DFT results

| Crystal | System | Method | Remark | Classical capture barrier from the configuration-coordinate curves (electron capture at charge 0) [eV] | Marcus capture barrier (electron capture at charge 0) [eV] |
|---|---|---|---|---|---|
| baddeleyite-type hafnium oxide | interstitial Fe (Fe_i), net spin 2 μB at charge 0 and 1 μB at charge -1 | HSE | such barriers missed their lab check, and real ones can be far lower | 0.04 | 0.03 |